Computed values

Q: What does DFT-PBEsol give for RbBrF2 in P6_3/mmc (biaxially strained by +2% in the (0001) plane)?
A: The cell volume per atom is 27.3 A^3/atom.

Q: What does DFT-PBEsol give for bcc Na (biaxially strained by -0.75% in the (111) plane)?
A: The density of states within about 0.2 eV of the Fermi energy is 0.456 states/eV per atom, the mean Fermi velocity ⟨vF⟩ is 10.72 10⁵ m/s, the free-carrier plasma energy averaged over all directions is 6.058 eV, the free-carrier plasma energy in the ab plane is 6.058 eV, the intraband plasma energy for polarisation parallel to the c axis is 6.059 eV and the (ρλ)_avg over directions is 13.86 10⁻¹⁶ Ω m².
As measured, unstrained Na (bcc, Im-3m) has a plasma energy of 5.71 eV (optical).

Task: estimate the DFT-PBEsol result for Pb3Sn2SeTe4 in I4mm (under uniaxial strain of -1.2% in the [100] direction).
Answer: strain-induced change in total energy 0.631 meV per atom and axial stress under uniaxial loading (tensile positive) -0.542 GPa

Task: estimate the DFT-r2SCAN result for TiAl2Si in I4/mmm (using the ZrAl2Si cell parameters).
Answer: softest optical mode frequency at q = 0 (negative if unstable) 148.2 cm-1, phonon-limited basal-plane resistivity at 300 K 49.63 uOhm cm, phonon contribution to the c-axis resistivity at 300 K 36.54 uOhm cm, λe-ph 0.564 and electronic mean free path ℓ at 300 K 3.761 nm